DFT results

Pd4S (110) on BeO (10-10) by r2SCAN+rVV10 (remark: this method failed a lab check: work of separation) => separation work 1.09 J m-2
amorphous Al2O3/crystalline Mo3TiN4 interface, with 2 interfacial O atoms per nm² by r2SCAN with HSE06 band edges (remark: a learned potential made the glass; doubtful) => E_F − E_v at the interface 3.875 eV
Sc5Pb3 deposited on O-terminated diamond (110) by r²SCAN => areal energy density of the interface -2.37 J m-2
CeO2 (110)/GaP (110) stack by r2SCAN+rVV10 with HSE06 band edges => valence band offset ΔE_v (positive if lower in GaP) -2.58 eV, conduction band offset ΔE_c (positive if lower in GaP) -1.32 eV